| crystal | space group | system | method | remark | result | experiment |
|---|---|---|---|---|---|---|
| Al<sub>2</sub>Ga<sub>3</sub>P<sub>5</sub> (aluminum gallium phosphide) | I-4m2 | (100) surface, slab thickness = 5.8 Å | PET-OMat-S+D3(BJ) (machine-learned potential) | - | E<sub>surf</sub> 1.12 J/m2 | - |
| Nb<sub>6</sub>AlGa intermetallic | Pm-3 | neutral vacancy on the Al sublattice (V<sub>Al</sub>), 32-atom supercell, referenced to the pure elements | PET-OMAD-S (machine-learned potential) | - | formation enthalpy 3.35 eV | - |
| ZrMoS<sub>4</sub> (zirconium molybdenum sulfide) | P-6m2 | neutral Zr-on-Mo antisite (Zr<sub>Mo</sub>), 24-atom supercell, referenced to the pure elements | PET-OMAD-S (machine-learned potential) | doubtful: it includes the strain energy of another functional's geometry | formation enthalpy -1.66 eV | - |
| CsKPdBr4 | Pmmm | - | DFT (PBE) | - | mean nearest-neighbour (NN) distance of cesium for a coordination number of 8 3.728 Å | - |
| rock-salt InN | Fm-3m | (110) surface, 8.3 Å film | DFT-LDA | doubtful: it includes the strain energy of another functional's geometry | E<sub>surf</sub> 1.79 J/m2 | - |
| Mo<sub>2</sub>CuAl<sub>5</sub> intermetallic | P4/mmm | vanadium at the Mo position (next to 8 Al and 4 Cu), 25% V doping | LDA (VWN) | doubtful | mean density of states in a window of roughly ±0.4 eV centred on E<sub>F</sub> 0.326 states/eV per atom | - |
| BiSbScFeO6 | R3 | - | DFT-LDA | - | mean atomic volume 12.7 A^3/atom | - |
| Ta2NbC3 | P-3m1 | neutral C vacancy (next to 6 Ta), 24-atom cell | DFT (PBEsol) | - | mean density of states in a window of roughly ±0.4 eV centred on E<sub>F</sub> 0.361 states/eV per atom | - |
| Y<sub>2</sub>O<sub>3</sub> (yttrium oxide) | P2<sub>1</sub>/m | - | revPBE | - | computed band gap E<sub>g</sub> 2.92 eV | Y2O3 (Ia-3): band gap = 5.8 eV |
| WTiO<sub>4</sub> (tungsten titanium oxide) | Cmmm | (100) surface, slab thickness = 13.3 Å | r2SCAN meta-GGA | - | WF 4.75 eV | - |
| stannite SnHgCu<sub>2</sub>Se<sub>4</sub> | I-42m | neutral Se-on-Sn antisite (Se<sub>Sn</sub>), 32-atom supercell, referenced to the pure elements | MACE-MPA-0 (machine-learned potential) | - | formation enthalpy 2.00 eV | - |
| ZrHf<sub>3</sub>Se<sub>7</sub>Te | Cm | - | PBE+D3(BJ) | - | ΔH<sub>f</sub> -1.27 eV/atom | - |
| AlGa<sub>3</sub>AsN<sub>3</sub> | Pm | - | PET-OMAD-S (machine-learned potential) | - | mean atomic volume 13.5 A^3/atom | - |
| LaYTa<sub>2</sub>O<sub>8</sub> (lanthanum yttrium tantalum oxide) | P2 | - | DFT-LDA | doubtful: it includes the strain energy of another functional's geometry | ΔH<sub>f</sub> -3.64 eV/atom | - |
| rutile GeO<sub>2</sub>(001) surface | P4<sub>2</sub>/mnm | slab thickness = 5.8 Å | DFT (PBE) | - | ionization potential (IP) 8.06 eV | - |
| rock salt BaO(001) surface | - | slab thickness = 11.2 Å | DFT (PBE) | doubtful: it includes the strain energy of another functional's geometry | E<sub>surf</sub> 0.27 J/m2 | - |
| Li<sub>2</sub>TaNbO<sub>6</sub> (lithium tantalum niobium oxide) | R-3 | (11-20) surface, slab thickness = 5.2 Å | MACE-MPA-0+D3(BJ) (machine-learned potential) | - | E<sub>surf</sub> 1.14 J/m2 | - |
| Sc<sub>2</sub>SeS<sub>2</sub> | - | free-standing 2D crystal | DFT (PBEsol) | - | electron affinity 5.12 eV | - |
| gamma-Ni(001) surface | - | slab thickness = 8.7 Å | DFT (PBEsol) | - | mean density of states in a window of roughly ±0.2 eV centred on E<sub>F</sub> 1.674 states/eV per atom; spin polarization around the Fermi energy -80.87 %; maximum local spin moment 0.788 Bohr magnetons | - |
| Cd3In | R-3m | (10-10) surface, 4.8 Å film | DFT (PBE) | - | mean density of states in a window of roughly ±0.2 eV centred on E<sub>F</sub> 0.415 states/eV per atom | - |
| Sc<sub>4</sub>AlGa<sub>3</sub>O<sub>12</sub> (scandium aluminum gallium oxide) | R3 | - | DFT (PBEsol) | - | calculated density 4.798 g/cm³; average nearest-neighbor distance ⟨d<sub>NN</sub>⟩ 1.975 Å; unit-cell edge length a 5.131 Å; cell length c 27.69 Å; mean nearest-neighbour (NN) distance of gallium for a coordination number of 6 2.027 Å; mean nearest-neighbour (NN) distance of aluminum for a coordination number of 6 1.952 Å | - |
| Li<sub>4</sub>Rh<sub>2</sub>ZnPb intermetallic | R3m | neutral vacancy on the Li sublattice (V<sub>Li</sub>) (site 4 of 4), 32-atom supercell | DFT (PBEsol) | - | average nearest-neighbor outward relaxation at the defect site -0.063 Å; maximum host-atom displacement Δr<sub>max</sub> 0.275 Å | - |
| W<sub>3</sub>GeSi<sub>5</sub> | Fmm2 | vanadium at the W position (next to 1 Ge and 9 Si), substituted fraction x = 1/9 | PET-OMat-S (machine-learned potential) | - | substitution energy E<sub>sub</sub> -0.42 eV | - |
| δ-CsPbI3 | Pnma | (010) surface, 4.8 Å film | HSE06@PBE | - | electron affinity 2.61 eV | - |
| InAlSb<sub>2</sub> (indium aluminum antimonide) | P-4m2 | neutral vacancy on the Al sublattice (V<sub>Al</sub>), 32-atom supercell | PBE+D3(BJ) | - | computed largest spacing between adjacent energy levels near the Fermi level 0.475 eV; computed energy gap between occupied and unoccupied states 0.000 eV | - |
| In3Se2S | Cm | - | DFT-LDA | - | conduction-band effective mass 0.08 mₑ | - |
| AuSn4 | - | (001) film, about 10 Å thick, with Bi for the outermost Sn | PW91 | - | mean density of states in a window of roughly ±0.2 eV centred on E<sub>F</sub> 0.381 states/eV per atom | - |
| alpha-CsHF<sub>2</sub>(100) surface | I4/mcm | slab thickness = 15.3 Å | DFT (PBEsol) | - | E<sub>surf</sub> 0.16 J/m2 | - |
| Ta<sub>2</sub>TeSe<sub>2</sub>S | P3m1 | - | rev-vdW-DF2 | - | computed band gap E<sub>g</sub> 0.00 eV | - |
| TaWSTe<sub>3</sub> | Pm | - | MACE-MPA-0 (machine-learned potential) | - | ΔH<sub>f</sub> -0.38 eV/atom | - |
| Ga<sub>2</sub>CdO<sub>4</sub> spinel | - | - | MACE-MPA-0+D3(BJ) (machine-learned potential) | - | mean atomic volume 11.6 A^3/atom | - |
| ZrSi<sub>2</sub> (zirconium silicide) | Cmcm | neutral vacancy on the Zr sublattice (V<sub>Zr</sub>), Si-rich limit, 54-atom supercell | r2SCAN meta-GGA | - | formation enthalpy 1.79 eV | - |